RuTi<sub>2</sub>Zn (space group No. 123), +2% [001] uniaxial strain | MS1 | mean atomic volume 14.9 Å3/atom
Hf<sub>3</sub>STe<sub>5</sub> (space group No. 156) | BEEF-vdW | mean atomic volume 31.1 Å3/atom
TiNH (space group F-43m) | PBEsol (remark: doubtful) | lowest ω<sub>opt</sub>(Γ) (< 0 if imaginary) -166.0 cm-1
Al<sub>3</sub>As<sub>2</sub>GaP<sub>2</sub> (space group No. 38), +0.8% [100] uniaxial strain | PBEsol (remark: doubtful) | mean high-frequency relative permittivity 9.641 | n<sub>avg</sub> (long-wavelength limit, mean over directions) 3.105
Pd<sub>3</sub>Sr<sub>2</sub> (space group No. 71) | r2SCAN | lowest ω<sub>opt</sub>(Γ) (< 0 if imaginary) 75.51 cm-1
Ge<sub>2</sub>HfO<sub>8</sub>Zr (space group No. 65) | PET-MAD-S 1.6 (machine-learned potential) | mean atomic volume 11.0 Å3/atom
Bi<sub>2</sub>GeK<sub>2</sub>Sn (space group No. 156) | HSE06 | formation energy per atom -0.24 eV atom⁻¹
BaGe<sub>2</sub>PdSi (space group No. 107), (100)-plane biaxial strain: +3% | MS0 | D(E) averaged from about 0.2 eV below to about 0.2 eV above E<sub>F</sub> 0.356 states/eV per atom | strain-induced change in total energy 12.63 meV/atom | average in-plane stress (σ<sub>xx</sub> + σ<sub>yy</sub>)/2 (tensile > 0) 2.943 GPa
B<sub>2</sub>FeMn<sub>3</sub> (space group No. 42) | HSE06 | mean atomic volume 8.3 Å3/atom
CaSc2ZrO6 (space group R-3) | HSE06 | calculated direct band gap 6.196 eV | Hill-averaged shear modulus G<sub>H</sub> 63.36 GPa | E<sub>Hill</sub> 159.1 GPa | C11 303.3 GPa | C12 97.97 GPa | C13 38.29 GPa
Ca<sub>4</sub>NPTe (space group No. 63) | PET-OMat-S (machine-learned potential) (remark: without LO-TO splitting) | top zone-centre optical mode 480 cm-1
ZrSi2 (space group Cmcm), -2% biaxial strain in the (001) plane | PBEsol | lowest ω<sub>opt</sub>(Γ) (< 0 if imaginary) 163.3 cm-1